Calculated properties

Al2AsGaSb2 (P3m1), (10-10) plane strained biaxially by +2%; PET-OMAD-S (machine-learned potential) (remark: without LO-TO splitting); highest optical phonon frequency at Γ: 330 1/cm
cubic perovskite lanthanum aluminate, +2.4% (001) biaxial strain, out-of-plane dimension fixed; DFT (PBE) (remark: without LO-TO splitting); highest optical phonon frequency at Γ: 640 1/cm
zinc-blende AlP (F-43m); SCAN (remark: without LO-TO splitting); highest optical phonon frequency at Γ: 440 1/cm [experiment: zone-centre TO phonon 439.4 cm⁻¹ (zincblende, single crystal)]
N2ScY (P4/mmm); DFT (PBE) (remark: without LO-TO splitting); highest optical phonon frequency at Γ: 513 1/cm